Pca2_1 HfO2 (111) slab in vacuum (2 cation layers), c is the polar axis, 4 O per 45 Å² exchanged for F on each surface (2 F per O), faces assigned from the as-cleaved polarization
functional: r²SCAN+rVV10
remark: not checked against measurements; the film left that phase as it relaxed, and what it became depends on the search; the phase may yet survive in DFT
mean Bader charge of the cations in cation layer 1 from the face the polarization points toward: 2.75 e
mean Bader charge of the cations in cation layer 2 from the face the polarization points toward: 2.74 e